Simulation summary

We ran r2SCAN on Sc6CN2 (C2/m) and found that its modulus of rigidity is 61 GPa and its elastic modulus is 152 GPa.
When the (101) surface of NaNi4Zn8 (I4/mmm) (no spin) is calculated with r2SCAN, the γ_surf is 1.4 J m⁻².
When sillenite Bi12GaO20 is calculated with r2SCAN, the V/N is 16 Å^3/atom.
We ran G0W0@r2SCAN (with r2SCAN's spin-orbit coupling added) on CdZnSe2 (P-4m2) and found that its theoretical min. direct gap (G0W0, incl. SOC) is 2.00 eV and its theoretical Eg,dir − Eg (G0W0+SOC) is 0.00 eV.
When Li3LaAs2 (P-3m1) is calculated with r2SCAN+rVV10, the elongation ratio of the Wulff shape is 1, the equilibrium crystal shape (ECS) flatness is 1.17, the percentage of total facet area from the dominant form in the equilibrium morphology is 76 %, the ⟨γ⟩_Wulff is 0.76 J m⁻², the 5 nm particle formation energy is -1.051 eV/atom and the Wulff crystal sphericity is 0.859.
When In2Ti2O7 (C2/m) is calculated with derived from HSE06, and from the study of doping limits (r2SCAN, against HSE06's band edges), the energy difference between the n-type and p-type doping limits is 2.48 eV.
When the (110) surface of Sc2WO6 (P42/mnm) is calculated with r2SCAN, the γ_surf is 0.9 J m⁻².
When luzonite-type Ga0.75Al0.25As is calculated with r2SCAN+rVV10, the formation energy is -0.5 eV/atom.